DFT results

Hf2AlO3 in Pmma, no. 51 / DFT (r2SCAN) / density: 8.00 g/cm³ / energy above competing phases: 77 meV/atom / cohesive energy: 7.04 eV/atom / states at Fermi level: 0.09 per eV per atom
InNd2Ge2 in P4/mbm, no. 127 / DFT (r2SCAN) (remark: 4f levels left out) / calculated band gap: 0.00 eV
RuMn3Nb12 in Pm-3m, no. 221 / DFT (r2SCAN) / energy of formation: -0.01 eV per atom
ZrAs2Se5 in C2/m, no. 12 / r2SCAN+rVV10 / calculated least direct gap: 0.38 eV
Pd14CoTh4Y(1 0 0) surface in C2/m, no. 12 / DFT (r2SCAN) / surface energy: 1.50 J/m²
RhCa2GeO6 in P21/c, no. 14 / DFT (r2SCAN) / energy of formation: -2.16 eV per atom
CuNb5B3 in Cmcm, no. 63 / DFT (r2SCAN) / density: 7.96 g/cm³ / energy above competing phases: 55 meV/atom / cohesive energy: 6.61 eV/atom / states at Fermi level: 0.33 per eV per atom
IrVSi in Pnma, no. 62 / r2SCAN+rVV10 / density: 10.78 g/cm³ / cohesive energy: 6.57 eV/atom / states at Fermi level: 0.073 per eV per atom
VO2 in Cmcm, no. 63 / r2SCAN+U / energy of formation: -2.44 eV per atom [experiment: VO2 (P21/c): formation enthalpy -172 kcal/mol (298 K)]
Pd3Mn2Ti5(10-11) surface in R-3m, no. 166 / DFT (r2SCAN) (remark: perhaps lowered by a distortion) / surface energy: 1.77 J/m²
ZnPdScF7 in P21/c / DFT (r2SCAN) / volume: 11.8 Å³ per atom
Th3SeS2 in P-3m1, no. 164 / DFT-LDA / net moment: 0.00 μB per atom
C28H2O2N28S12 in P-1, no. 2 / HSE06+D3 / energy of formation: 0.26 eV per atom
Al3GaNi3 in Ia-3d, no. 230 / DFT (r2SCAN) / bulk modulus: 155 GPa
Ga3CuO6 in R-3, no. 148 / DFT (r2SCAN) / volume: 9.6 Å³ per atom
AlGa4As5 in I-4, no. 82 / DFT (r2SCAN) / volume: 22.8 Å³ per atom
Pd3RuP5 in P21/c, no. 14 / r2SCAN+rVV10 / calculated band gap: 0.00 eV
NbMg2N3 in Amm2, no. 38 / DFT (r2SCAN) / density: 2.81 g/cm³ / energy above competing phases: 359 meV/atom / cohesive energy: 4.92 eV/atom
CoC in P-3m1, no. 164 / r2SCAN+rVV10 / density: 6.15 g/cm³ / energy above competing phases: 33 meV/atom / cohesive energy: 6.32 eV/atom / states at Fermi level: 0.34 per eV per atom
ZrY2GeTe6 in P-1, no. 2 / r2SCAN+rVV10 / density: 5.57 g/cm³ / energy above competing phases: 40 meV/atom / cohesive energy: 4.52 eV/atom
YMgIr2CuZn in Cm / DFT (r2SCAN) / net moment: 0.00 μB per atom
Sn7GaV14Nb10H2 in Cmmm, no. 65, double counting: fixed, bands: pbesol, kelvin: 600 / PBEsol+DMFT at 600 K with a fixed double counting, paramagnetic / paramagnet's gap by DMFT: 0.0 eV / mass enhancement by DMFT: 1.33 / electronic heat capacity coefficient γ by DMFT, per formula unit: 131.3 mJ/(mol K²) / paramagnet's largest lasting local moment along one axis by DMFT: 0.54 μB / largest instantaneous local moment along one axis by DMFT: 2.01 μB
WIrAu2Se6 in P-1, no. 2 / r2SCAN+rVV10 / net moment: 0.00 μB per atom
CsCeBO6C in Cc, no. 9 / r2SCAN+rVV10 / volume: 14.4 Å³ per atom